Computed values

Within DFT (PBE), MnP-type GePt(001) (film thickness 6.2 Å) is found to have a mean distance to the nearest neighbour of 2.532 Å, a distance between the film's outermost nuclei of 5.217 Å and a shortest distance between two atoms of 2.505 Å.

B at the C position (B_C) in CNNbZr (#160) (with 25% boron) was studied in DFT (PBE), where its density of states within about 0.4 eV of the Fermi level equals 0.326 states/eV per atom.

Vanadium at the Ti position in Mg3O7Ti2 (#36) (with 25% vanadium) was studied in r2SCAN meta-GGA, where its net spin moment of the cell equals 1.001 μB and its largest spin moment on one atom equals 0.953 μB.

Within HSE06@PBE, a neutral native H interstitial (H_i) in matlockite-type BaClH (24-atom supercell) is found to have a calculated widest gap near the Fermi level of 3.087 eV, a calculated gap between filled and empty levels of 0.923 eV, a net spin moment of the cell of 1 μB and a largest spin moment on one atom of 0.058 μB.